Simulation summary

compound  symmetry  case  functional  mean atomic volume [Å^3/atom]
PtCu3Al6  P3m1  ε_biax = -1.2% in the (0001) plane  BEEF-vdW  15.2
MnCo2Zn3  Cmmm  -  PBEsol  12.0
ScRuSn5  P4/mmm  -  PBEsol  22.4
C4H20Cl6Ir2O6  P-1  +1.6% biaxial strain in the (001) plane  r2SCAN+D3(BJ)-ATM  11.2